DFT results

Q: What does rev-vdW-DF2 give for ScGaCl6 (space group C2)?
A: The hole mass (harmonic mean over directions) is 1.629 m_e and the median energy of the optical transitions is 8.020 eV.

Q: What does GGA-PBEsol give for AgBaPO$_{4}$ (space group P$\bar{4}$2c)?
A: The hole mass (harmonic mean over directions) is 1.952 m_e, the median energy of the optical transitions is 9.677 eV and the energy relative to the I-4 order is 56.20 meV/atom.

Q: What does r²SCAN+D3(BJ) give for C$_{6}$H$_{12}$Cl$_{2}$HgN$_{4}$S$_{3}$ (space group P$\bar{1}$) (remark: doubtful)?
A: The hole mass (harmonic mean over directions) is 4.730 m_e.

Task: estimate the r²SCAN result for 8H-silicon carbide.
Answer: hole mass (harmonic mean over directions) 0.603 m_e
Measurements on SiC (6H, P63mc) find a hole mass of 1 m_e (single overall value).

Task: estimate the r²SCAN result for PtNa$_{2}$S$_{2}$ (space group Immm) (+1.6% uniaxial strain along [010]).
Answer: hole mass (harmonic mean over directions) 1.146 m_e, energy relative to the unstrained cell 1.124 meV/atom and uniaxial stress, positive in tension 1.204 GPa

Q: What does MS1 give for Ag4SiGeS6 (space group Cm) (at 6 GPa)?
A: The hole mass (harmonic mean over directions) is 0.799 m_e.

Q: What does r²SCAN give for MgPb3TeS2Se (space group P1) (at 1.5 GPa)?
A: The hole mass (harmonic mean over directions) is 0.263 m_e.

Q: What does r²SCAN give for Cu4Zn2SiGeS8 (space group Amm2)?
A: The hole mass (harmonic mean over directions) is 0.506 m_e.